{"formula": "hafnium germanide Hf3Ge2", "sg": "No. 127", "case": "magnesium on the hafnium site (4-fold site), 1 in 18", "xc": "DFT (r2SCAN)", "substitutional energy [eV]": 1.01}
{"formula": "RuI3", "sg": "P63/mcm", "case": "Mn substituting for Ru, 1 in 6", "xc": "GAM", "remark": "doubtful: it includes the strain energy of another functional's geometry", "substitutional energy [eV]": -1.51}
{"formula": "TiRhPtAu", "sg": "I-4m2", "case": "Ga substituting for Au, 1 in 8", "xc": "DFT (PBEsol)", "substitutional energy [eV]": -1.45}
{"formula": "AlTa2C MAX phase", "sg": "No. 194", "case": "zinc on the aluminum site, 1 in 8", "xc": "DFT (PBEsol)", "substitutional energy [eV]": 0.53}
{"formula": "CuAl7 intermetallic", "sg": "No. 8", "case": "germanium on the aluminum site (next to 8 Al and 4 Cu), 1 in 42", "xc": "hybrid DFT (HSE06)", "substitutional energy [eV]": 0.50}
{"formula": "6R-TaS2", "sg": "No. 160", "case": "hafnium on the tantalum site (site 1 of 2), 1 in 8", "xc": "HSE06+D3(BJ)", "substitutional energy [eV]": -1.44}
{"formula": "Au5Sn", "sg": "R32", "case": "Be substituting for Au (next to 10 Au and 2 Sn), 1 in 20", "xc": "MACE-MPA-0 (machine-learned potential)", "substitutional energy [eV]": 0.26}
{"formula": "Hf4Co7Ge6", "sg": "Im-3m", "case": "Sc substituting for Hf, 1 in 8", "xc": "vdW-DF3-opt1", "remark": "doubtful: it includes the strain energy of another functional's geometry", "substitutional energy [eV]": -0.36}